* InBAsP (space group R3m): r2SCAN D_calc 4.946 g/cm3, mean distance to the closest neighbouring atom 2.209 angstrom, lattice constant a 3.731 angstrom, c 19.34 angstrom, mean distance between the phosphorus site and the 3 closest atoms 2.234 angstrom
* ScInN2 (space group R-3m), +2.4% biaxial strain in the (0001) plane, other dimensions held: PBEsol (remark: doubtful) energy difference ΔE with respect to the unstrained lattice 19.57 meV per atom
* In1 N2 Y1 (space group R-3m): PBEsol (remark: without LO-TO splitting) highest Γ-point phonon frequency 544 cm-1
* Au1 Ge1 Ni2 (space group Fm-3m): revPBE volume per atom 13.8 Å³ per atom
* Cu1 O4 Sn3 (space group Pmm2): PBE+D3(BJ) density of electronic states g(E) within roughly 0.2 eV on either side of the Fermi level 0.226 states/eV per atom
* Lu1 Ni4 Si4 Y1 (space group C2/m), -1.5% biaxial strain in the (001) plane: PBEsol largest Si–ligand distance in the first coordination shell 2.352 angstrom, out-of-plane strain ε_⊥ for the (001) orientation 1.151 %
* Al2 N1 P1 (space group P-6m2): PBE+D3 electron effective mass 0.15 mₑ
* As1 In4 N1 Sb2 (space group R3m): rev-vdW-DF2 volume per atom 29.4 Å³ per atom
* Ga1 In1 Se1 Te1, nanosheet: PBEsol (remark: doubtful) EA 3.73 eV
* Ge2 O8 Si1 Sn1 (space group Imm2): LDA volume per atom 9.5 Å³ per atom
* WMoSi4 (space group C2/m), -4.5% biaxial strain in the (001) plane: PBEsol density of electronic states g(E) within roughly 0.2 eV on either side of the Fermi level 0.111 states/eV per atom, energy difference ΔE with respect to the unstrained lattice 99.58 meV per atom, average in-plane stress (σ_xx + σ_yy)/2 (tensile > 0) -28.22 GPa
* Co1 Ni3 Si8 (space group C2/m): r2SCAN computed bandgap 0.00 eV
* BiPN2F2, sheet: HSE06+D3(BJ) EA 2.32 eV
* Cd3 S1 Se1 Te1 (space group P3m1), -3% biaxial strain in the (11-20) plane: PET-OMAD-S (machine-learned potential) energy difference ΔE with respect to the unstrained lattice 12.06 meV per atom, average in-plane stress (σ_xx + σ_yy)/2 (tensile > 0) -2.222 GPa
* B2 cobalt aluminide, at 10 GPa: PBE volume per atom 11.0 Å³ per atom
* Al2 As1 P1 (space group R3m): PBE direction-averaged hole mass m_h (harmonic mean) 0.277 mₑ, modulus of rigidity (Hill average) 43.11 GPa, VRH-averaged elastic modulus E 108.4 GPa, elastic stiffness constant C11 140.0 GPa, elastic stiffness constant C12 46.21 GPa